{"formula": "SmAgPb intermetallic", "sg": "P6₃mc", "case": "+1.5% [11̄00]/[0001] shear strain", "xc": "PBEsol", "spin polarization P close to the Fermi level [%]": 84.92, "largest on-site spin moment [Bohr magnetons]": 5.626, "shear stress τ [GPa]": 0.473}
{"formula": "RhNi₅Cu₄ intermetallic", "sg": "P4/mmm", "xc": "PBEsol", "remark": "doubtful", "spin polarization P close to the Fermi level [%]": -13.60}
{"formula": "Fe₃Ir₄ intermetallic", "sg": "I4/mmm", "xc": "PBEsol", "spin polarization P close to the Fermi level [%]": -7.99, "largest on-site spin moment [Bohr magnetons]": 2.221}
{"formula": "MnCd₃S₂Se₂", "sg": "R3̄m", "xc": "PBEsol", "spin polarization P close to the Fermi level [%]": 68.34, "largest on-site spin moment [Bohr magnetons]": 4.175}
{"formula": "CrMg₆ intermetallic", "sg": "Fm3̄m", "xc": "HSE06", "remark": "not the ground state; doubtful", "spin polarization P close to the Fermi level [%]": -27.08}
{"formula": "HFeOSe", "sg": "Pm", "case": "-3% biaxial strain in the (010) plane, other dimensions held", "xc": "r2SCAN", "remark": "doubtful", "spin polarization P close to the Fermi level [%]": 17.80}
{"formula": "Nb₂FeTeS₅", "sg": "Cm", "xc": "optB88-vdW", "remark": "doubtful", "spin polarization P close to the Fermi level [%]": -56.35}
{"formula": "potassium nickel oxide (K₃NiO₂)", "sg": "P4₂/mnm", "case": "-1% (110) biaxial strain", "xc": "r2SCAN", "spin polarization P close to the Fermi level [%]": -100, "largest on-site spin moment [Bohr magnetons]": 0.790}
{"formula": "titanium niobium oxide (TiNbO₄)", "sg": "I4̄m2", "case": "keeping the HfNbO₄ lattice", "xc": "PBEsol", "spin polarization P close to the Fermi level [%]": 80.02, "largest on-site spin moment [Bohr magnetons]": 0.509}
{"formula": "Co₃AsO₈", "sg": "R3̄m", "case": "pressure: 10 GPa", "xc": "r2SCAN", "spin polarization P close to the Fermi level [%]": -74.97, "largest on-site spin moment [Bohr magnetons]": 0.498}
{"formula": "Zr₂TaMn₃ intermetallic", "sg": "P4/mmm", "xc": "PBEsol", "remark": "doubtful", "spin polarization P close to the Fermi level [%]": -27.43}
{"formula": "MnPd₃ intermetallic", "sg": "P6₃/mmc", "xc": "vdW-DF2", "remark": "doubtful", "spin polarization P close to the Fermi level [%]": -26.78}
{"formula": "V₅MoFe₄ intermetallic", "sg": "P4/mmm", "xc": "rVV10", "remark": "doubtful", "spin polarization P close to the Fermi level [%]": 49.89}
{"formula": "TiW2CrN4", "sg": "P-6m2", "xc": "v2-sregTM", "remark": "doubtful", "spin polarization P close to the Fermi level [%]": 58.33, "largest on-site spin moment [Bohr magnetons]": 1.707}
{"formula": "bismuth cobalt fluoride (BiCo₂F₉)", "sg": "P321", "xc": "r2SCAN", "spin polarization P close to the Fermi level [%]": -96.50, "largest on-site spin moment [Bohr magnetons]": 3.222}
{"formula": "Al₄Co₅ intermetallic", "sg": "I4/mmm", "case": "keeping the Fe₄Co₅ lattice", "xc": "PBEsol", "remark": "doubtful", "spin polarization P close to the Fermi level [%]": -41.22}